DFT results

When AlPS$_{4}$ (space group I222, no. 23) is calculated with r2SCAN+rVV10 (remark: without LO-TO splitting), the highest Γ-point phonon frequency is 590 cm-1.